Calculated properties

otherwise clean Si(001)-(2×1) surface, reaction Al(CH3)2* → AlCH3* + CH3* (decomposition of an adsorbed fragment; the group's CH3 moves to a surface Si atom that is three or more bonds from its site, and its Al atom bonds to a surface Si atom that is two bonds from its site) at the two atoms of one dimer (Si-Al(CH3)2 and Si-CH3), 2.36 nm² cell / r2SCAN+rVV10 (remark: a state with two lone dangling bonds may have a lower, spin-polarized form; the surface rearranged as it relaxed) / ZPE contribution to the reaction energy ΔE: 0.06 eV